HISS+SOC predicts that orthorhombic Ti3TaNb2W3Al3 (No. 44) has an atomic volume of 16.2 Å³/atom. r²SCAN gives tetragonal CdNbNi2 (No. 123) (on the lattice of CdNbPt2) a mean density of states in a window of roughly ±0.2 eV centred on EF of 0.773 states/eV per atom. PET-MAD-S 1.6 (machine-learned potential) predicts that cubic NaScOsH6 (No. 216) has an atomic volume of 8.7 Å³/atom. r2SCAN+SOC predicts that orthorhombic Ta3Ga4 (No. 71) has a mean density of states in a window of roughly ±0.4 eV centred on EF of 0.424 states/eV per atom.